Computed values

Formula, System, Method, Remark, Decadic logarithm of the uptake rate ratio r(Ru(0001))/r(TiO2) at 150 °C, Decadic logarithm of the uptake rate ratio r(Ru(0001))/r(TiO2) at 250 °C
"bare ruthenium(0001) versus amorphous TiO2, OH coverage 4.1 nm⁻²", "initial uptake of tricarbonyl(trimethylenemethane)ruthenium after the inhibitor trimethoxy(propyl)silane (100 Pa; a full layer wherever it stays), precursor partial pressure 10 Pa", transition-state theory on rev-vdW-DF2//r2SCAN+rVV10 (no better than guessing on published processes), "this method missed its lab check on sticking probabilities; first steps on ideal surfaces, not a film's selectivity; one patch of a glass that a learned potential made; this approach missed its lab check on selectivity; uptake on Ru(0001) may be too high; uptake on TiO2 may be too high", 9.3, 7.4